Computed values

Q: What does RPBE give for MgAl2O4 [Fd-3m] (spinel structure, in tension along [100], other stresses relaxed) (remark: not checked against measurements; in r2SCAN an instability sets in before the peak)?
A: The engineering tensile strain at peak stress is 20 %.

Q: What does PBEsol on HSE06 geometries give for the Sr_Hf-N_O associate in HZO [Pc] (polar orthorhombic phase, Hf and Zr in alternate (001) planes, charge 0, spin 1/2, on the O site with 2 Hf and 1 Zr at a mean 2.11 Å, about C1 symmetry, nucleus: Hf with 7 O at 2.03 to 2.37 Å, 3.0 Å from the atom with the most spin) (remark: the isotropic part lacks core polarization)?
A: The ¹⁷⁷Hf isotropic hyperfine parameter a_iso is 12.0 MHz and the ¹⁷⁷Hf anisotropic hyperfine parameter b (A∥ = a + 2b) is 1.98 MHz.

Q: What does HISS give for C on Si's site near the interface of pseudomorphic Si0.75Ge0.25 on Si(001) (2.0 Å into the Si from interface 1, at a site bonded to 4 Si) (remark: one site in one model; shallow levels aren't counted)?
A: The charge state stable throughout the band gap of Si0.75Ge0.25 is 0.00 e.

Q: What does optB88-vdW//rev-vdW-DF2 give for Al(CH3CH(CH2)CH3)3 adsorbed on Al/Ni-terminated NiAl(110) precovered with 1.8 CH3CH(CH2)CH3 per nm² (1.64 nm² cell) (remark: the same calculation in rev-vdW-DF2 missed its lab check on clean surfaces; an adsorbed state may be short-lived)?
A: The adsorption energy E_ads (negative = bound) is -1.73 eV.

Q: What does r2SCAN+rVV10 give for the etch step *GaBr2 + Br2(g) → *GaBr2-Br + Br (on 1 P), where Br is shared with Ga (Br2 splitting its Br-Br bond; once the site has reacted with 2 Br2) on (110) face of GaP with no preadsorbed species (1.25 nm² cell) (remark: the molecule first splits at other atoms; the saddle covers only a later part of the step)?
A: The zero-point correction to the activation barrier (from the start of the path) is -0.01 eV and the zero-point correction to the barrier measured from the separated reactants is 0.01 eV.

Task: estimate the DFT (r2SCAN) result for a Ga atom (bonded to 4 O; 3.14 Å from the defect) at an O vacancy (charge 0; the missing O was bonded to 3 Ga; nearest metals Ga at 1.5 Å, Ga at 1.7 Å, Ga at 2.4 Å, Ga at 3.1 Å and Ga at 3.4 Å) in amorphous Ga-Zn oxide (Ga:Zn = 5:1) (remark: not checked against measurements; a learned potential made the glass; with the core hole its sign may differ).
Answer: initial-state Ga 1s core-level binding energy shift relative to the Ga average in the defect-free film -0.10 eV and initial-state Ga 1s core-level shift (CLS) from the same atom's binding energy in the pristine structure -0.14 eV

Q: What does LAK on r2SCAN geometries give for an O atom (bonded to 1 In and 2 Ga at 1.86 to 2.10 Å) in amorphous oxide with a metal composition of In:Ga:Zn = 2:3:1 (defect-free, quenched sample 3) (remark: such values missed their lab check; a learned potential made the glass)?
A: The electric quadrupole coupling constant C_Q of the O-17 nucleus is 3.77 MHz.

Q: What does rev-vdW-DF2 give for the reaction Cu(Cp)* → Cu* + (Cp)* on Al/Cu-terminated θ-CuAl2(101) (remark: the saddle has no imaginary mode on a rigid slab; the surface itself rearranges)?
A: The TS Cu···C distance (bond cleavage) is 3.09 Å, the q_Bader(ads) at the TS is -1.52 e and the ZPVE correction to the forward barrier height is 0.00 eV.

Task: estimate the transition-state theory with Eckart tunneling on ωB97M-V//ωB97X-D3(BJ) result for the gas-phase ligand exchange SiH(CH3)3 + GeH4 → SiH2(CH3)2 + GeH3CH3 (remark: not checked against measurements).
Answer: log10 of the fraction of collisions leading to reaction at 100 °C (high-pressure limit) -50.0, log10 of the fraction of collisions leading to reaction at 200 °C (high-pressure limit) -40.3, log10 of the fraction of collisions leading to reaction at 300 °C (high-pressure limit) -34.0 and log10 of the fraction of collisions leading to reaction at 400 °C (high-pressure limit) -29.5

Task: estimate the LAK on r2SCAN geometries result for an O atom (bonded to 2 In and 1 Zn; 3.75 Å from the defect) at an O vacancy holding two H (charge +2; as one H on metal and a hydroxyl; the missing O was bonded to 4 In; nearest metals In at 2.2 Å, In at 2.2 Å, In at 2.5 Å, Zn at 3.0 Å and In at 3.1 Å) in amorphous In-Ga-Zn oxide (In:Ga:Zn = 2:1:3) (remark: such values missed their lab check; a learned potential made the glass; includes a lasting rearrangement of the glass).
Answer: electric quadrupole coupling constant C_Q of the O-17 nucleus -3.48 MHz

Task: estimate the r2SCAN+rVV10//rev-vdW-DF2 result for the surface reaction NiCl2(ads) → NiCl(ads) + Cl(ads) on Ni/Si-terminated NiSi(111) initially covered with N(CH3)2 at 3.5 per nm² (1.16 nm² cell) (remark: the same calculation in rev-vdW-DF2 missed its lab check on clean surfaces' barriers; the layer rearranges into a higher form than its reference, and a lower one may exist).
Answer: activation energy of the reverse reaction from the separately adsorbed products 1.37 eV, transition-state energy relative to the gas-phase reactant -2.65 eV and transition-state destabilization relative to the clean surface, both energies referenced to the gas (positive = less stable) 1.15 eV

Q: What does HSEsol give for Li on Be's site next to Li on Be's site in wurtzite BeO [P63mc] (in its lowest form at each charge) (remark: not checked against measurements)?
A: The relaxation volume ΔV_rel of the +1 charge state, Fermi energy at the valence band edge is 11.5 Å³, the relaxation volume ΔV_rel of the +1 charge state, Fermi energy at the conduction band edge is 19.5 Å³, the gradient of formation energy against tensile biaxial strain, (001) plane, charge +1, p-type limit (EF at VBM) is -154 meV/%, the strain derivative of the defect formation energy for uniaxial stress along [100] (tensile strain positive), charge state +1, EF at the VBM, minimum over defect orientations is -123 meV/% and the maximum strain derivative of the defect formation energy over orientations, uniaxial tension along [100], charge state +1, Fermi level at the VBM is 45 meV/%.

Task: estimate the r2SCAN+rVV10 result for the reaction HF(g) → HF(surface, split or whole) on reconstructed fluorinated monoclinic HfO2(-111) surface bearing F, after adsorption of 0.8 HF/nm² (1.31 nm² cell) (remark: not checked against measurements; a rebuilt layer, which a real surface needn't reach).
Answer: ΔEr averaged over coverage from 0 to this value -1.13 eV

Q: What does hybrid DFT (HSE06) give for Si on Y's site next to Si on Y's site in cubic Y2O3 [Ia-3] (charge +1, spin 1/2, on the Y site with 6 O at a mean 2.28 Å and the Y site with 6 O at a mean 2.28 Å, about C1 symmetry, nucleus: O with 1 Si at 1.66 Å and 3 Y at 2.56 to 2.81 Å, 2.56 Å from the atom with the most spin) (remark: this charge is never the stable one)?
A: The net p-electron spin within the atom's projector augmented-wave sphere is 0.005 electrons.

Q: What does LAK on r2SCAN geometries give for an O atom (bonded to 2 In and 1 Ga at 1.91 to 2.10 Å) in amorphous In-Ga mixed oxide with a molar In-to-Ga ratio of 3:1 (defect-free, quenched sample 5) (remark: such values missed their lab check; a learned potential made the glass)?
A: The electric quadrupole coupling constant C_Q of the O-17 nucleus is 4.24 MHz.

Task: estimate the hybrid DFT (HSE06) result for Li_Ge in tetragonal germanium oxide.
Answer: shortest Li–O bond length, q = -3 1.97 Å and off-center displacement of Li (charge state -3) 0.01 Å